Computed values

GGA-PBE gives TaNbO$_5$ (Pm, No. 6) (uniaxial [001] strain of -3%) (remark: doubtful) a m$_e$* of 0.82 m₀.